Au6Ag2Ge(0 1 0) surface [Cmmm], 14.1 Å thin film by HISS → density of states within about 0.2 eV of the Fermi level 0.290 states/eV per atom